First-principles data

[PBEsol on r2SCAN geometries] Mo2N [No. 141], Ta interstitial migration (remark: not checked against measurements; the host's order may not be its lowest; the perfect host can distort, which makes this less sure; the whole cell distorts, so it may depend on the cell's size; a lower, rearranged form of the interstitial may be missing; a lower path may be missing): Em along [100] = 1.04 eV, upper bound on the migration barrier for three-dimensional diffusion = 1.60 eV, E_sol of Ta at the highest saddle point (μ_Ta = E_bulk) = 7.14 eV, migration barrier for purely interstitial diffusion, without occupying a host lattice site = 1.34 eV
[r2SCAN-D4//ωB97X-D3(BJ)] gas-phase dissociative ionization e⁻ + SbH2(tBu) → SbH(tBu) + H⁺ + 2 e⁻ (remark: not checked against measurements): thermodynamic threshold energy at 0 K = 16.35 eV
[HSE06 ΔSCF on r2SCAN geometries] In-Zn-O in the amorphous phase (In:Zn at. ratio 1:1), Zn atom (neighbours O at 1.97, 1.99, 2.04 and 2.11 Å; nearest metal In at 3.13 Å; 3.66 Å from the defect) at an O vacancy (charge +2; the missing O was bonded to 3 In; nearest metals In at 1.9 Å, In at 2.1 Å, In at 2.6 Å, Zn at 2.9 Å and Zn at 3.3 Å) (remark: not checked against measurements; a learned potential made the glass; without the cell's charged background, about 0.2 eV higher per unit of positive charge): EB(Zn 2p) − ⟨EB(Zn 2p, defect-free film)⟩ = 0.64 eV
[RPBE-D3//r2SCAN+rVV10] AlMe2Cl adsorbed on dried amorphous SiO2, with strained, exposed Si and 1.4 free OH per nm², adsorbed without dissociation, 0.69/nm² (remark: the same calculation in r2SCAN+rVV10 missed its lab check; one small patch, and a learned potential made the glass; the surface is metastable, as it has a lower form; at best metastable, as a reacted form is lower in r2SCAN+rVV10): adsorption energy relative to half a free dimethylaluminium chloride molecule, [AlMe2Cl]2 = -0.91 eV